DFT results

1. amorphous Si$_{3}$N$_{4}$ film surface with NH$_{2}$ and NH site densities of 4.3 and 4.3 nm⁻², respectively, inhibitor layer of butanoic acid (bound by nPrCOOH + NH2* → C4H7O2* + NH3), 1.16 nm² of surface per supercell: optB88-vdW//r2SCAN+rVV10 (remark: r2SCAN+rVV10 missed its lab check on layers' densities and losses; one patch of a glass that a learned potential made; the slab has a lower form) saturation coverage (until sites run out or further molecules gain over 0.6 eV less than the first) 4.3 molecules per nm²
2. Cu(111) (clean surface), inhibitor layer of acetylacetone (enol) (bound by Hacac → C5H7O2* + ½ H2), 1.48 nm² of surface per supercell: optB88-vdW//r2SCAN+rVV10 (remark: r2SCAN+rVV10 missed its lab check on layers' densities and losses) saturation coverage (until sites run out or further molecules gain over 0.5 eV less than the first) 3.4 molecules per nm²
3. a-SiO$_{2}$ (4.1 OH/nm²), inhibitor layer of hexanethiol (bound by HexSH + OH* → C6H13S* + H2O), 1.45 nm² of surface per supercell: ωB97M-V//r2SCAN+rVV10 (remark: r2SCAN+rVV10 missed its lab check on layers' densities and losses; one patch of a glass that a learned potential made; the full layer is unfavourable at 200 °C and 100 Pa; the slab has a lower form; this layer may not form) saturation coverage (until sites run out or further molecules gain over 0.7 eV less than the first) 3.4 molecules per nm²
4. amorphous HfO2 with 6.7 OH per nm², inhibitor layer of butanoic acid (bound by nPrCOOH + OH* → C4H7O2* + H2O), 1.19 nm² cell: optB88-vdW//r2SCAN+rVV10 (remark: r2SCAN+rVV10 missed its lab check on layers' densities and losses; one patch of a glass that a learned potential made) saturation coverage (until sites run out or further molecules gain over 1.0 eV less than the first) 5.9 molecules per nm²